First-principles data

At the TASK on r2SCAN geometries level, CdTe (F-43m) with As on 6.25% of the Te sites (9.0×10²⁰ cm⁻³) (periodic array of neutral dopants, at the undoped r2SCAN+rVV10 lattice, no spin-orbit coupling) (remark: the same calculation in HSE06 missed its lab check) shows an energy upshift ΔE of the fundamental absorption edge of 0.227 eV, an optical (conductivity) effective mass of holes of 0.637 m₀ and an unscreened plasma frequency of 1.40 eV.
According to r2SCAN, MgZnO2 (Pmc21) with Cl on 3.12% of the O sites (1.3×10²¹ cm⁻³) (ordered alloy, periodic array of neutral dopants, site beside 2 Mg and 2 Zn, at the undoped r2SCAN lattice, site symmetry m, no spin-orbit coupling) (remark: the same calculation in HSE06 missed its lab check; another form is close in energy, and other methods may prefer it) has a rigid-band blue shift of the absorption edge of the undoped host at the same electron density of 1.109 eV, an optical effective mass m*_opt from rigidly filling the undoped host's conduction band with as many electrons of 0.506 m₀ and an unscreened ħω_p (undoped host, rigid bands, same electron concentration) of 1.90 eV.
At the LAK on r2SCAN geometries level, InN:O (P6₃mc) with [O] = 4.5×10²⁰ cm⁻³ (1.39% of N sites) (without spin-orbit coupling, periodic arrangement of neutral dopant atoms, undoped bulk r2SCAN cell dimensions) (remark: the same calculation in HSE06 missed its lab check) shows a rigid-band blue shift of the absorption edge of the undoped host at the same electron density of 1.280 eV, an optical effective mass m*_opt from rigidly filling the undoped host's conduction band with as many electrons of 0.325 m₀ and an unscreened ħω_p (undoped host, rigid bands, same electron concentration) of 1.37 eV.
According to HSE06 on r2SCAN geometries, InN:S (P6₃mc) with [S] = 8.9×10²⁰ cm⁻³ (2.78% of N sites) (without spin-orbit coupling, periodic arrangement of neutral dopant atoms, undoped bulk r2SCAN cell dimensions) (remark: this method missed its lab check) has a rigid-band blue shift of the absorption edge of the undoped host at the same electron density of 1.732 eV, an optical effective mass m*_opt from rigidly filling the undoped host's conduction band with as many electrons of 0.383 m₀ and an unscreened ħω_p (undoped host, rigid bands, same electron concentration) of 1.79 eV.
At the r2SCAN level, InSb (space group F-43m) doped with 2.3×10²⁰ cm⁻³ Cd occupying 1.56% of the In sublattice (ordered doping with neutral centers, lattice parameters constrained to undoped r2SCAN+rVV10 values, excluding spin-orbit coupling) (remark: the same calculation in HSE06 missed its lab check) shows an energy upshift ΔE of the fundamental absorption edge of 0.251 eV, an optical (conductivity) effective mass of holes of 0.370 m₀ and an unscreened plasma frequency of 0.917 eV.
At the r2SCAN level, GaAlAs2 in the P-4m2 structure with 12.5% Be occupancy of the Al sublattice (1.4×10²¹ cm⁻³) (chemically ordered alloy, periodic neutral impurities, r2SCAN lattice of the undoped host, spin-orbit coupling neglected) (remark: the same calculation in HSE06 missed its lab check) shows a shift of the absorption onset to higher energy on adding as many holes to the rigid bands of the undoped host of 0.392 eV, an optical effective mass m*_opt (undoped host, rigid bands, same hole concentration) of 0.510 m₀ and an unscreened free-carrier plasma energy from rigid emptying of the undoped host's valence bands to the same hole concentration of 1.92 eV.
At the HSE06 on r2SCAN geometries level, CdTe (space group F-43m) doped with 9.0×10²⁰ cm⁻³ Na occupying 6.25% of the Cd sublattice (ordered doping with neutral centers, lattice parameters constrained to undoped r2SCAN+rVV10 values, excluding spin-orbit coupling) (remark: this method missed its lab check) shows a shift of the absorption onset to higher energy on adding as many holes to the rigid bands of the undoped host of 0.392 eV, an optical effective mass m*_opt (undoped host, rigid bands, same hole concentration) of 0.616 m₀ and an unscreened free-carrier plasma energy from rigid emptying of the undoped host's valence bands to the same hole concentration of 1.42 eV.
According to HSE06 on r2SCAN geometries, wz-CdS (P6_3mc) with 2.78% In substitution on the Cd sublattice, 5.5×10²⁰ cm⁻³ (ordered doping with neutral centers, lattice parameters constrained to undoped r2SCAN+rVV10 values, excluding spin-orbit coupling) (remark: this method missed its lab check) has a rigid-band blue shift of the absorption edge of the undoped host at the same electron density of 1.106 eV, an optical effective mass m*_opt from rigidly filling the undoped host's conduction band with as many electrons of 0.358 m₀ and an unscreened ħω_p (undoped host, rigid bands, same electron concentration) of 1.46 eV.
According to LAK on r2SCAN geometries, Sn-doped GaAs (F-43m, 6.25% of As sites substituted, 1.4×10²¹ cm⁻³) (without spin-orbit coupling, periodic arrangement of neutral dopant atoms, undoped bulk r2SCAN cell dimensions) (remark: the same calculation in HSE06 missed its lab check) has an energy upshift ΔE of the fundamental absorption edge of 0.325 eV.
At the LAK on r2SCAN geometries level, GaSb (space group F-43m) doped with 5.5×10²⁰ cm⁻³ Mg occupying 3.12% of the Ga sublattice (ordered doping with neutral centers, lattice parameters constrained to undoped r2SCAN+rVV10 values, excluding spin-orbit coupling) (remark: the same calculation in HSE06 missed its lab check) shows a shift of the absorption onset to higher energy on adding as many holes to the rigid bands of the undoped host of 0.471 eV, an optical effective mass m*_opt (undoped host, rigid bands, same hole concentration) of 0.325 m₀ and an unscreened free-carrier plasma energy from rigid emptying of the undoped host's valence bands to the same hole concentration of 1.53 eV.
According to r2SCAN, substitutionally In-doped Zn2SnO4 (P4122) (12.5% of Zn sites, 3.1×10²¹ cm⁻³) (periodically repeated neutral dopants, site with 4 O neighbors and point symmetry 2, r2SCAN lattice constants of the pristine host, no SOC) (remark: the same calculation in HSE06 missed its lab check; another form is close in energy, and other methods may prefer it) has a rigid-band blue shift of the absorption edge of the undoped host at the same electron density of 1.912 eV, an optical effective mass m*_opt from rigidly filling the undoped host's conduction band with as many electrons of 0.591 m₀ and an unscreened ħω_p (undoped host, rigid bands, same electron concentration) of 2.68 eV.
According to TASK on r2SCAN geometries, InP (space group F-43m) doped with 6.1×10²⁰ cm⁻³ Mn occupying 3.12% of the In sublattice (periodic charge-neutral dopants, lattice of the undoped crystal from vdW-corrected r2SCAN (rVV10), site point group -43m, no spin-orbit coupling) (remark: the same calculation in HSE06 missed its lab check) has an energy upshift ΔE of the fundamental absorption edge of 0.136 eV, an optical (conductivity) effective mass of holes of 0.547 m₀ and an unscreened plasma frequency of 1.24 eV.